crystal & space group & theory & electron effective mass [m0] \\
\hline
Rb3NaIrO4 & C2/c & r2SCAN & 30.00 \\
C19H16ClRh & #5 & r²SCAN+rVV10 & 14.00 \\
Al2Te2O7 & #15 & r2SCAN & 1.30 \\
calcite-type VBO3 & #167 & r²SCAN+U & 3.00 \\
C22H28Br2N4O2PtS2 & #2 & r²SCAN+rVV10 & 4.30 \\
MnGa2S4 & C2/c & r2SCAN & 0.45 \\
K2NaAlP2 & Ibam & r²SCAN+rVV10 & 0.50 \\
BaAu2GeSe3S & P1 & r²SCAN+rVV10 & 0.47 \\
Ca2WO5 & Pnma & r2SCAN & 1.30 \\
Tc(SO4)2 & #15 & r²SCAN+rVV10 & 41.00 \\
ordered Hg0.75Cd0.25Cl2 & #166 & r²SCAN+rVV10 & 0.40 \\
VSbS3 & #62 & r²SCAN+rVV10 & 2.30 \\
ZnScGaO4 & #74 & r2SCAN & 0.32 \\
Pm(SO4)F & #62 & r2SCAN & 1.40 \\
LaAgSnSe3 & #11 & r²SCAN+rVV10 & 0.73 \\
CeThO4 & #123 & r2SCAN & 6.20 \\
ordered Hg0.4Cd0.4Zn0.2Te & #119 & r²SCAN+rVV10 & 0.06 \\
KCu2TaSe4 & #40 & r²SCAN+rVV10 & 1.60 \\
NaClO4·2H2O & #2 & r²SCAN+rVV10 & 0.59 \\
RbKRhF6 & #156 & r2SCAN & 20.00 \\
MgPaSbO6 & P-31c & r2SCAN & 7.30 \\
C7H7NO & #14 & r²SCAN+rVV10 & 3.70 \\
Tl2TbDySe4 & P2/m & r²SCAN+rVV10 & 0.79 \\
Sm2HfS5 & #62 & r2SCAN & 0.65 \\
NaAgPuI6 & #149 & r²SCAN+rVV10 & 9.00 \\
C4H10ClN & #62 & r²SCAN+rVV10 & 1.10 \\
Sr4Fe3ReO12 & #229 & r²SCAN+U & 5.80 \\
K2Ge3Br8 & #12 & r²SCAN+rVV10 & 0.57 \\
La2PdO2 & #139 & r2SCAN & 0.64 \\
RbOsNbO6 & #8 & r2SCAN & 11.00 \\
NiMnF6 & R-3 & r²SCAN+U & 3.80 \\
LiTlZnTe2 & #12 & r²SCAN+rVV10 & 0.42 \\